First-principles data

zinc-blende GeSi in F-43m, Na_{Ge} defect
functional: r²SCAN
remark: this charge state isn't settled
Q_Bader(Na), q = +1: 0.80 e

inverse spinel Zn2SnO4 in P4122, Na_{Sn} defect
functional: r²SCAN
remark: this charge state isn't settled
Q_Bader(Na), q = +2: 0.87 e
Q_Bader(Na), q = 0: 0.86 e
Q_Bader(Na), q = -1: 0.85 e
Q_Bader(Na), q = -2: 0.85 e
Q_Bader(Na), q = -3: 0.85 e